{"compound": "Sr2FeNbO6", "space_group": "Fm-3m", "method": "PBEsol", "remark": "not the ground state; doubtful: the moment doesn't fit the electron count, so bands are partly filled on this k-mesh", "DOS near E_F (about ±0.4 eV) [states/eV per atom]": 0.244, "near-E_F spin polarization [%]": -1.81, "maximum local spin moment [μ_B]": 3.658}